DFT results

HSEsol+SOC run on rhombohedral SrNiH6(11-20) surface (R-3m), 9.3 Å thick film finished: computed smallest direct gap = 3.153 eV
PBEsol run on tetragonal La2Y4Sn3O2(101) surface (I4/mmm), 13.7 Å thick film finished: work function = 2.62 eV
r2SCAN run on InGaAs2 (I-42d) finished: volume = 25.5 Å³ per atom
BLYP run on fergusonite yttrium niobate (C2/c), lutetium incorporated on the niobium sublattice, 1 out of 4 finished: net spin moment of the cell = 2 μB, largest spin moment on one atom = 0.491 μB
r2SCAN run on B11 TiCu, manganese incorporated on the titanium sublattice, 1 out of 16 finished: lattice constant a = 3.098 Å, lattice constant c = 5.849 Å, mean distance from the doped site to its 14 nearest neighbours = 2.836 Å, change in volume per atom = -0.471 %
r2SCAN run on tetragonal YRu4P2(001) surface (P4_2/mnm), 5.6 Å thick film finished: density of states within about 0.2 eV of the Fermi level = 1.092 states/eV per atom
vdW-DF-cx run on Sc4SbS2 (P21/m), Se substituting for S, 1 in 8 finished: density of states within about 0.4 eV of the Fermi level = 0.609 states/eV per atom
r2SCAN run on monoclinic K2HOBr(100) surface (P2_1/m), 19.0 Å thick film finished: ionization energy = 4.68 eV
r2SCAN+SOC run on hexagonal Zr4AuC2As (P-6m2) finished: density of states within about 0.4 eV of the Fermi level = 0.467 states/eV per atom
HSE06 run on ScHfCo2 (P4/mmm), (110) surface, 8.8 Å film finished: computed band gap = 0.00 eV
r2SCAN run on orthorhombic CrCo7Rh (Imm2) (remark: doubtful) finished: density of states within about 0.4 eV of the Fermi level = 0.917 states/eV per atom
BLYP run on tetragonal RhPdZnAl(110) surface (P4mm), 8.5 Å thick film finished: density of states within about 0.2 eV of the Fermi level = 0.342 states/eV per atom
r2SCAN run on CaNi3Al2 (P6/mmm) finished: density of states within about 0.4 eV of the Fermi level = 0.418 states/eV per atom
LDA run on cubic Au7Zn (Fm-3m) finished: density of states within about 0.4 eV of the Fermi level = 0.319 states/eV per atom
r2SCAN run on orthorhombic Ba6PdAg5 (Cmmm) finished: formation energy = -0.28 eV per atom
TASK run on trigonal Sn3Ge2S2Se8 (P-3m1), bismuth incorporated on the sulfur sublattice, 1 out of 6 finished: density of states within about 0.4 eV of the Fermi level = 0.305 states/eV per atom